Computed values

Sb2Se3, free-standing 2D crystal, two monolayers stacked with a 180° twist, selenium above deeper-lying selenium; optB88-vdW; bilayer binding energy: 0.365 J/m2
GaSe, free-standing 2D crystal, 180°-twisted bilayer, Se-on-Se stacking; PBE+D3(BJ); bilayer binding energy: 0.198 J/m2
TlGaSeTe, sheet, two layers, parallel, Te over a hollow; PBE+D3(BJ); bilayer binding energy: 0.337 J/m2
MoS2, free-standing 2D crystal, untwisted bilayer, S facing a hollow of the other layer; LDA; bilayer binding energy: 0.377 J/m2